Computed values

formula	symmetry	theory	result
NbOF3	P212121	DFT-r2SCAN	bulk modulus B_0 35 GPa
CoSbZr2	P2_1/m, #11	DFT-r2SCAN	shortest Co–Sb distance 2.63 Å; shortest Zr–Co distance 2.65 Å
Cr2Co3Ir3	Pm	DFT-r2SCAN	mean Bader atomic volume of chromium 9.3 Å^3; mean Bader atomic volume of cobalt 10.7 Å^3; mean Bader atomic volume of iridium 17.0 Å^3
C18H16IS8	P-1, #2	r2SCAN+rVV10	electronic density of states N(E_F) with SO coupling 0.11 per eV per atom